Computed values

Formula  Symmetry  System  Method  Remark  Result
In3Ga5Se4S4  #6  freestanding sheet, 2 monolayers  DFT (r2SCAN)  doubtful  VBM depth below vacuum 5.83 eV
Zr4AsN2S  #187  neutral S_i defect, vs. pure elements, 32 atoms/cell  PET-MAD-S 1.6 (machine-learned potential)  -  formation enthalpy 3.67 eV